Calculated properties

We ran r2SCAN on orthorhombic Lu1 O6 Sc2 Y1 in No. 44 (remark: without LO-TO splitting) and found that its maximum zone-center phonon frequency (no LO-TO splitting) is 704 1/cm.